compound  system  method  remark  result
SiH3SiH2SiH2 adsorbed on a silicon-terminated TaSi2(10-12) slab precovered with 6.5 iodine atoms per nm²  cell cross-section 1.53 nm^2  rev-vdW-DF2  an adsorbed state may be short-lived; the search may have missed a lower arrangement of the layer  shortest bond from adsorbate Si to surface Si 2.23 angstrom; nearest-neighbour Si_ads–Ta_surf distance 2.89 angstrom; nearest-neighbour H_ads–Ta_surf distance 1.91 angstrom; largest Si-H bond length inside the adsorbate 1.60 angstrom; d_max(Si-Si) within the adsorbate 2.38 angstrom
adsorbed SiH2CH3 on the Si-terminated (111) surface of CoSi2 at a preadsorbed Si coverage of 16.1 atoms nm⁻²  cell cross-section 1.12 nm^2  rev-vdW-DF2  -  shortest bond from adsorbate Si to surface Si 2.37 angstrom; d(C–H) in the adsorbate 1.10 angstrom; d(C–Si) in the adsorbate 1.88 angstrom; d(Si–H) in the adsorbate 1.50 angstrom